Simulation summary

crystal & system & functional & remark & E(adsorbed products) − E(separated reactants) [eV] \\
\hline
amorphous HfO2 with 6.7 OH per nm² & reaction HfCl4 → HfCl3* + Cl* at a full inhibitor layer of HCOOH (bound by HCOOH + OH* → CHO2* + H2O; 6.7 per nm²), 1.19 nm² cell & ωB97M-V//r2SCAN+rVV10 & not checked against measurements; one patch of a glass that a learned potential made; other bonds change too & -0.23 \\